PET-OMAD-S+D3(BJ) (machine-learned potential) gives tetragonal zinc gallium sulfide (space group P-42m) an E$_f$ of -0.84 eV atom⁻¹.
DFT-PBE gives cubic trihafnium tetranitride (space group Fd-3m) an E$_f$ of -1.84 eV atom⁻¹.
DFT-PBEsol gives TaWRh3Co3 (space group P-4m2) (remark: doubtful: it includes the strain energy of another functional's geometry) an E$_f$ of -0.28 eV atom⁻¹.
PW91 gives tetragonal LaSi$_2$TaO$_8$ (space group I-4m2) (remark: doubtful: it includes the strain energy of another functional's geometry) an E$_f$ of -2.83 eV atom⁻¹.
DFT (LDA) predicts that BaCd2P2 (space group P-3m1) has an E$_f$ of -0.62 eV atom⁻¹.
DFT (LDA) predicts that InBi (space group R-3m) has an E$_f$ of 0.07 eV atom⁻¹.
vdW-DF-C09 gives Cs2ZrF4Br2 (space group P4/mmm) (remark: doubtful: it includes the strain energy of another functional's geometry) an E$_f$ of -2.78 eV atom⁻¹.
PBE+D3(BJ) predicts that monoclinic Al$_4$Se$_3$Te$_3$ (space group P2/m) has an E$_f$ of -0.53 eV atom⁻¹.
DFT-r2SCAN predicts that In2GaN3 (space group Imm2) has an E$_f$ of -0.24 eV atom⁻¹.
MACE-MPA-0 (machine-learned potential) predicts that tetragonal CoMnSb (space group I-4m2) (remark: not the ground state) has an E$_f$ of -0.14 eV atom⁻¹.
DFT-PBEsol predicts that InGa2As3 (space group R3) has an E$_f$ of -0.25 eV atom⁻¹.
DFT-PBE predicts that monoclinic Ag$_4$PdNiSn$_2$ (space group Pm) (remark: doubtful: it includes the strain energy of another functional's geometry) has an E$_f$ of -0.04 eV atom⁻¹.
MS2 gives tetragonal KScNb$_2$O$_6$ (space group P4/mmm) (remark: doubtful: it includes the strain energy of another functional's geometry) an E$_f$ of -2.48 eV atom⁻¹.
DFT (LDA) predicts that orthorhombic MnFe$_3$Ge$_8$ (space group C222) has an E$_f$ of -0.16 eV atom⁻¹.
r2SCAN+D3(BJ) predicts that chalcopyrite zinc germanium diarsenide (remark: doubtful: it includes the strain energy of another functional's geometry) has an E$_f$ of -0.20 eV atom⁻¹. Experimentally, it has a formation enthalpy of -73.2 kJ/mol.
rev-vdW-DF2 gives trigonal PbHfCSn (space group P3m1) an E$_f$ of 0.09 eV atom⁻¹.